DFT results

compound	space group	system	functional	remark	result
Y3CBi	P4/mbm	-	r²SCAN	-	electronic density of states near the Fermi level (within about 0.2 eV) 0.609 states/eV per atom
ordered Hg0.4Zn0.6Te	I-4m2	-	GGA-PBEsol	-	unit cell dimension a 4.408 Å; lattice parameter c 31.39 Å; crystallographic density D_x 6.728 g/cm³; mean nearest-neighbour (NN) spacing 2.690 Å; shortest nearest-neighbor distance 2.641 Å
Pd2AuAgSn4	P-3m1	-	r²SCAN	-	unit cell dimension a 4.191 Å; lattice parameter c 11.26 Å
Sn2BiSb3Te8	Cm	neutral Sb vacancy (site 2 of 3), 42-atom cell, from the pure elements	HSE	doubtful: it includes the strain energy of another functional's geometry	E_form 1.4 eV
WIrRh	P21/m	(010) slab, 6.5 Å film	HSE	-	calculated band gap 0.0 eV
VFePtPd	I-4m2	(100) slab, 7.5 Å film	vdW-DF2	doubtful	electronic density of states near the Fermi level (within about 0.2 eV) 1.334 states/eV per atom; spin polarisation near the Fermi level -0.85 %; largest atomic spin magnetic moment 2.998 μ_B
MgPd2	Pnma	(001) slab, 12.2 Å film	GGA-PBEsol	-	E_vac − E_F 4.1 eV
CuInSn2	P4/mmm	(110) slab, 11.3 Å film	GGA-PBEsol	-	electronic density of states near the Fermi level (within about 0.2 eV) 0.496 states/eV per atom